Crystal; Space group; System; Functional; Remark; Result
CsPt(SO4)2; #2; at a temperature of 300 K; r2SCAN; -; median heat-carrier lifetime in the least thermally conductive direction 5.8 ps
Sr6GaAl; I4/mmm; -; r2SCAN; -; "Fermi-level density of states 0.38 per eV per atom; band-structure Sommerfeld coefficient γ_band 7.20 mJ/(mol K²)"
Pm-3n Mo3Ge(110) on P3221 SiO2(01-11); -; -; r2SCAN+rVV10; this method failed a lab check: work of separation; work of separation W_sep 2.23 J/m^2
Cu4SiP8; I41/a; O on P's site, site 16f at 0.09 0.14 0.37; HSE06; -; "(1−/1+) level relative to the valence band maximum 0.95 eV; (1−/1+) level's depth below the conduction band minimum 0.97 eV"
CrFeIr2; #47; -; r2SCAN; -; "principal EFG component Vzz at the Ir site 12.8 ×10²¹ V/m²; EFG asymmetry (Ir) 0.06; Ir NQCC (absolute value) 253 MHz; highest Ir NQR frequency 127 MHz"
MnFe2Al3; #47; -; r2SCAN; -; net magnetic moment μ 0.00 μ_B/atom
GaC4N2H4Cl3; #15; valence-band holes; HSE06 with spin–orbit coupling; -; "S at carrier concentration 1e+18 cm⁻³ and T = 300 K 747 uV/K; S at carrier concentration 1e+19 cm⁻³ and T = 300 K 549 uV/K; S at carrier concentration 1e+20 cm⁻³ and T = 300 K 351 uV/K; S at carrier concentration 1e+21 cm⁻³ and T = 300 K 155 uV/K"
SrYAgSe3; #63; -; HSE06 with spin–orbit coupling; -; undoped Seebeck coefficient at 900 K in the density-of-states scattering model -319 uV/K
Y10OsAl3; #194; 189Os Mössbauer resonance; r2SCAN; -; "Os quadrupole coupling constant 21.99 mm/s; principal EFG component Vzz at the Os site 30.9 ×10²¹ V/m²; EFG asymmetry (Os) 0.00"
Pt2MnGa; #123; -; r2SCAN; -; "principal EFG component Vzz at the Pt site -16.3 ×10²¹ V/m²; EFG asymmetry (Pt) 0.61"
CoNi8Cu2; C2/m; -; r2SCAN with spin–orbit coupling; -; orbital moment of Co with magnetisation in the [0.36 0 1] direction 0.086 μ_B
Ba2IrSi; #160; 193Ir Mössbauer resonance; r2SCAN+rVV10; -; "QS(Ir) 3.79 mm/s; principal EFG component Vzz at the Ir site 24.5 ×10²¹ V/m²; EFG asymmetry (Ir) 0.00"
Sr2MgMoO6; I4/m; Nb on Mo's site, in the growth that favours it most; r2SCAN with HSE06 band edges; -; "E_f(q = 0, EF = E_VBM) 1.29 eV; E_f(q = -1, EF = E_VBM) 2.21 eV"
Nd3Au3Sb4; #220; at a temperature of 300 K; r2SCAN+rVV10; -; "lattice thermal conductivity κL 1.8 W/mK; lattice thermal conductivity κ_pure of isotopically pure material 1.8 W/mK; lattice thermal conductivity of a polycrystal with 100 nm grains 1.1 W/mK; lattice thermal diffusivity αL 1.1 mm²/s; isochoric heat capacity Cv 1.61 MJ/(m³ K); Cv-weighted anharmonic phonon linewidth as % of frequency 1.3"
Ca3La4Co2; #12; -; r2SCAN; -; "shortest La–Co bond length 2.55 Å; shortest Ca–Co bond length 2.91 Å; shortest Ca–La bond length 3.87 Å"
Cu3Au2Al2; C2/m; -; r2SCAN; -; "principal EFG component Vzz at the Au site 11.4 ×10²¹ V/m²; EFG asymmetry (Au) 0.73; Au NQCC (absolute value) 151 MHz; highest Au NQR frequency 82.1 MHz"
Sr2Pt2Zn; #15; -; r2SCAN; -; "principal EFG component Vzz at the Pt site -32.8 ×10²¹ V/m²; EFG asymmetry (Pt) 0.80"
Ti3Ta3Pt2; #155; -; r2SCAN; -; "principal EFG component Vzz at the Pt site -1.22 ×10²¹ V/m²; EFG asymmetry (Pt) 0.00"
non-crystalline Se79Sb21; -; -; r2SCAN; -; total dielectric constant (electronic + ionic) 13.590
Ba3Ta2S8; #10; -; HSE06 with spin–orbit coupling; -; undoped Seebeck coefficient at 600 K in the density-of-states scattering model -798 uV/K
Co(IO3)2; #4; -; r2SCAN; -; "one-dimensional rms displacement of Co atoms at 298 K 0.095 Å; one-dimensional rms displacement of I atoms at 298 K 0.088 Å; one-dimensional rms displacement of O atoms at 298 K 0.118 Å"
SrTeS3; #33; -; r2SCAN+rVV10; -; "one-dimensional rms displacement of Sr atoms at 298 K 0.141 Å; one-dimensional rms displacement of Te atoms at 298 K 0.113 Å; one-dimensional rms displacement of S atoms at 298 K 0.140 Å"
La2Au6Zn; #164; -; r2SCAN; -; "principal EFG component Vzz at the Au site -9.70 ×10²¹ V/m²; EFG asymmetry (Au) 0.54"
ZrTe3; #11; -; r2SCAN with spin–orbit coupling; The undoped crystal's own electrons and holes change the coefficient by 10 μV/K or more up to 10²¹ per cm³ at 300 K, up to 10²¹ at 600 K and up to 10²¹ at 900 K, and the second set's often at heavier doping and lower temperature too. Those values, of which some even have their sign reversed, hang on the overlap, and on giving electrons and holes the same relaxation time. r2SCAN can close a real gap. HSE06 gives these bands no gap; Seebeck coefficient S of the undoped material at 900 K along the principal axis of lowest conductivity -2 uV/K